With HSE06, we obtain for Pd_W (site 2 of 2) in TiW₂NbO₈ (space group Pmm2) (1-in-4 replacement) (remark: doubtful: the average over energy may be far from the value at the Fermi level itself, and can even change the other way) an electronic density of states near the Fermi level (within about 0.4 eV) of 0.129 states/eV per atom.
Calculations on CuAu-ordered CuInS2 (space group P-4m2) with r2SCAN yield a median optical transition energy of 4.658 eV.
With r2SCAN, we obtain for cadmium monosulfide (space group Pmmn) a calculated minimum direct band gap of 1.616 eV. When CdS (wurtzite, P63mc) is measured, the band gap is 2.42 eV (at Γ).
With PBEsol, we obtain for Re substituting for Mg (site 1 of 2) in Mg2SiO4 (space group P-3m1) (1 in 8) a substitution energy E_sub of 8.3 eV.
Calculations on the (112̄0) surface plane of Y₂CuAl₃ (space group P3m1) (slab thickness = 4.4 Å) with HISS yield an E_vac − EF of 3.5 eV.
Calculations on a neutral H vacancy (site 1 of 2) in HfTeH2 (space group R3m) (64-atom cell, from the pure elements) with MACE-MPA-0+D3(BJ) (machine-learned potential) yield an E_form of 0.8 eV.
Calculations on Br_Cl (6-fold site) in ordered Cs₀.₅Li₀.₅Cl (space group P4/nmm) (1-in-16 replacement) with PBEsol+D3(BJ) yield a calculated widest gap in the density of states around EF of 5.130 eV and a calculated ε(lowest unoccupied) − ε(highest occupied) of 5.130 eV.
With mBEEF, we obtain for a sheet of Zr₃S₂Se₃Te (space group Cm) (1L) a calculated Eg of 0.4 eV.